1. tetragonal SrMgIn$_{2}$Al in I-4m2, cadmium incorporated on the magnesium sublattice, 1/5 substitution: HSE mean density of states in a window of roughly ±0.4 eV centred on E$_{F}$ 0.219 states/eV per atom
2. monoclinic MgYAg$_{6}$ in C2/m, lutetium incorporated on the yttrium sublattice, 1/4 substitution: r²SCAN mean density of states in a window of roughly ±0.4 eV centred on E$_{F}$ 0.358 states/eV per atom
3. 6R-CaSi$_{2}$ in R-3m: HSE mean density of states in a window of roughly ±0.4 eV centred on E$_{F}$ 0.126 states/eV per atom
4. tetragonal Ag$_{2}$Zn$_{2}$Sn in P4/mbm, gold incorporated on the zinc sublattice, 1/12 substitution: r²SCAN mean density of states in a window of roughly ±0.4 eV centred on E$_{F}$ 0.275 states/eV per atom
5. monoclinic Au$_{2}$CuSn$_{3}$ in P2$_{1}$/m: r²SCAN mean density of states in a window of roughly ±0.4 eV centred on E$_{F}$ 0.346 states/eV per atom
6. rhombohedral Au$_{3}$Sb$_{2}$ in R-3m, arsenic incorporated on the antimony sublattice, 1/14 substitution: GGA-PBEsol mean density of states in a window of roughly ±0.4 eV centred on E$_{F}$ 0.432 states/eV per atom
7. trigonal Fe$_{5}$Rh in P-3m1: r²SCAN mean density of states in a window of roughly ±0.4 eV centred on E$_{F}$ 0.568 states/eV per atom, spin polarization near the Fermi level -46.76 %, max. atomic spin moment m$_{s}$ 2.884 μ_B
8. monoclinic Hf$_{3}$NbAl$_{8}$ in Cm: WC mean density of states in a window of roughly ±0.4 eV centred on E$_{F}$ 0.422 states/eV per atom
9. monoclinic Ta$_{2}$PdS$_{6}$ in C2/m, zirconium incorporated on the tantalum sublattice, 1/6 substitution: vdW-DF-cx mean density of states in a window of roughly ±0.4 eV centred on E$_{F}$ 0.226 states/eV per atom
10. rhombohedral ScPt$_{2}$Zn$_{2}$Ga$_{2}$ in R-3m, neutral scandium antisite on the gallium site, supercell size: 28 atoms: HSE mean density of states in a window of roughly ±0.4 eV centred on E$_{F}$ 0.354 states/eV per atom
11. PdNb$_{2}$Te$_{6}$, iridium incorporated on the niobium sublattice in a sheet, 1/6 substitution: BEEF-vdW mean density of states in a window of roughly ±0.4 eV centred on E$_{F}$ 0.340 states/eV per atom
12. tetragonal CuSiP$_{2}$ in I-42d: HSE mean density of states in a window of roughly ±0.4 eV centred on E$_{F}$ 0.411 states/eV per atom